1. LiRu7Rh4 (P3m1): DFT-r2SCAN ρ 11.48 g/cm³, energy relative to the most stable decomposition products 37 meV per atom, crystal binding energy relative to isolated atoms 5.63 eV per atom, D(EF) 0.94 per eV per atom
2. HfZr2B6 (R-3m): r²SCAN+rVV10 ρ 7.77 g/cm³, energy relative to the most stable decomposition products 2 meV per atom, crystal binding energy relative to isolated atoms 7.36 eV per atom, D(EF) 0.09 per eV per atom
3. Ca2FeOsO6 (Cmc21): r²SCAN+U ρ 6.14 g/cm³
4. AlTi4N3 (P63/mmc): DFT-r2SCAN ρ 4.81 g/cm³, energy relative to the most stable decomposition products -23 meV per atom, crystal binding energy relative to isolated atoms 6.23 eV per atom, D(EF) 0.15 per eV per atom; vs experiment: density = 4.77 g/cm³ (hexagonal, calculated from lattice parameters)
5. Ba4Zn4Sn19 (I-43m): r²SCAN+rVV10 ρ 6.21 g/cm³, energy relative to the most stable decomposition products -3 meV per atom, crystal binding energy relative to isolated atoms 3.36 eV per atom
6. Li4CuZnSi2 (P-4m2): DFT-PBEsol ρ 3.51 g/cm³, energy relative to the most stable decomposition products -13 meV per atom, D(EF) 0.19 per eV per atom
7. LaYB4C4 (P4/mbm): DFT-r2SCAN ρ 4.86 g/cm³, energy relative to the most stable decomposition products -3 meV per atom, crystal binding energy relative to isolated atoms 6.86 eV per atom, D(EF) 0.17 per eV per atom
8. MgSc2O4 (Fd-3m): DFT-r2SCAN ρ 3.54 g/cm³, energy relative to the most stable decomposition products 45 meV per atom, crystal binding energy relative to isolated atoms 6.58 eV per atom
9. Na2UF6 (P-3): r²SCAN+U ρ 5.75 g/cm³, energy relative to the most stable decomposition products -26 meV per atom; vs experiment: Na2UF6 (α, cubic fluorite, Fm-3m): density = 5.08 g/cm³ (X-ray diffraction)
10. Li2Sr3Ge3 (Cmcm): r²SCAN+rVV10 ρ 4.10 g/cm³, energy relative to the most stable decomposition products 43 meV per atom, crystal binding energy relative to isolated atoms 3.23 eV per atom, D(EF) 0.42 per eV per atom
11. TlBiSe2 (Fd-3m): r²SCAN+rVV10 ρ 8.12 g/cm³, energy relative to the most stable decomposition products 11 meV per atom, crystal binding energy relative to isolated atoms 3.07 eV per atom
12. BZT (Ba3ZnTa2O9): DFT-r2SCAN ρ 7.92 g/cm³, energy relative to the most stable decomposition products -45 meV per atom, crystal binding energy relative to isolated atoms 6.38 eV per atom; vs experiment: density = 7.944 g/cm³ (perovskite, theoretical density from lattice constants)
13. MgZn4S5 (I-4): DFT-r2SCAN ρ 3.67 g/cm³, energy relative to the most stable decomposition products 13 meV per atom, crystal binding energy relative to isolated atoms 3.34 eV per atom
14. Ba2HfTaO6 (Fm-3m): DFT-r2SCAN ρ 8.59 g/cm³, crystal binding energy relative to isolated atoms 6.93 eV per atom, D(EF) 0.209 per eV per atom
15. Cu3BN (P-3m1): DFT-r2SCAN ρ 6.59 g/cm³, energy relative to the most stable decomposition products 52 meV per atom, crystal binding energy relative to isolated atoms 5.03 eV per atom, D(EF) 0.18 per eV per atom
16. SrCaMgPd2 (Pnma): DFT-r2SCAN ρ 4.96 g/cm³, energy relative to the most stable decomposition products 84 meV per atom, crystal binding energy relative to isolated atoms 3.29 eV per atom, D(EF) 0.43 per eV per atom